compound & space group & case & theory & remark & result \\
\hline
Ba4Se3Br & I4/mmm & temperature: 300, grain: 20, mass of: Br, mass: 127.6 & Boltzmann equation in r2SCAN+rVV10, with Br's mass set to 127.6 & without scattering by electrons; metallic, and in good metals electrons carry most of the heat; the lattice part leaves out scattering by electrons, so may be too high & lattice thermal conductivity along b at 300 K by the Boltzmann equation in r2SCAN, with one element's mass changed 9.42 W/(m K); lattice thermal conductivity along c at 300 K by the Boltzmann equation in r2SCAN, with one element's mass changed 7.48 W/(m K); mean lattice thermal conductivity in grains of 20 nm at 300 K by the Boltzmann equation in r2SCAN, with one element's mass changed 2.87 W/(m K) \\
rhombohedral IrSc$_6$O$_{12}$ & R$\bar{3}$ & temperature: 300, mass of: Ir, mass: 45.0 & Boltzmann equation in r2SCAN, with Ir's mass set to 45 & without scattering by spins & lattice thermal conductivity along b at 300 K by the Boltzmann equation in r2SCAN, with one element's mass changed 5.95 W/(m K); lattice thermal conductivity along c at 300 K by the Boltzmann equation in r2SCAN, with one element's mass changed 8.20 W/(m K) \\
monoclinic ScMnBi$_2$O$_6$ & C2/c & temperature: 300, mass of: Bi, mass: 45.0 & Boltzmann equation in r2SCAN, with Bi's mass set to 45 & without scattering by spins & lattice thermal conductivity along b at 300 K by the Boltzmann equation in r2SCAN, with one element's mass changed 2.53 W/(m K); lattice thermal conductivity along c at 300 K by the Boltzmann equation in r2SCAN, with one element's mass changed 3.45 W/(m K) \\
monoclinic V$_2$Ga$_4$O$_9$ & C2/m & temperature: 300, mass of: V, mass: 10.0 & Boltzmann equation in r2SCAN, with V's mass set to 10 & without scattering by spins & lattice thermal conductivity along b at 300 K by the Boltzmann equation in r2SCAN, with one element's mass changed 15.94 W/(m K); lattice thermal conductivity along c at 300 K by the Boltzmann equation in r2SCAN, with one element's mass changed 12.32 W/(m K) \\